Computed values

Q: What does r²SCAN+rVV10 give for CsCuCdTe2 (space group Cmme)?
A: The compression modulus is 20 GPa.

Task: estimate the r²SCAN+rVV10 result for monoclinic TlRbTe (space group P21/m, #11).
Answer: compression modulus 18 GPa

Q: What does DFT (PBE) give for cubic WMn2Si (space group Fm-3m, #225)?
A: The compression modulus is 276 GPa.

Task: estimate the r2SCAN meta-GGA result for cubic CuRe3Ti4 (space group Im-3m, #229).
Answer: compression modulus 217 GPa

Q: What does r2SCAN meta-GGA give for RbNa2BO3 (space group Pmmn)?
A: The compression modulus is 54 GPa.

Q: What does r2SCAN meta-GGA give for HfW2N4 (space group Pnnm)?
A: The compression modulus is 280 GPa.

Q: What does r2SCAN meta-GGA give for tetragonal NbScO4 (space group I41md, #109)?
A: The compression modulus is 203 GPa.

Task: estimate the DFT (PBE) result for orthorhombic Mo2SmSiC (space group Cmcm, #63).
Answer: compression modulus 167 GPa

In the lab, Mo2C (phase not stated) shows a bulk modulus of 307 GPa.
Q: What does DFT (PBE) give for orthorhombic Mo2C (space group Pnnm, #58)?
A: The compression modulus is 293 GPa.

Task: estimate the r2SCAN meta-GGA result for Pd2Cu2Au (space group P4/nmm).
Answer: compression modulus 169 GPa

Q: What does DFT (PBE) give for half-Heusler AlLiSi?
A: The compression modulus is 63 GPa.

Task: estimate the r²SCAN+rVV10 result for triclinic Tm2GeTe3O12 (space group P1, #1) (spin polarization neglected).
Answer: compression modulus 42 GPa

Q: What does r²SCAN+rVV10 give for RbS (space group P63/mmc)?
A: The compression modulus is 17 GPa.

Task: estimate the DFT (PBE) result for trigonal In3ScY2 (space group P-3m1, #164).
Answer: compression modulus 59 GPa

Q: What does DFT (PBE) give for Ce2Co3Si (space group P63/mmc)?
A: The compression modulus is 136 GPa.

Task: estimate the r2SCAN meta-GGA result for orthorhombic CrGe (space group Pnma, #62) (spin polarization neglected).
Answer: compression modulus 171 GPa